Q: What does DFT (PBE) give for a (11-20)-oriented hcp Ru surface (film 4.1 angstroms in thickness)?
A: The E$_{surf}$ is 3.13 J/m².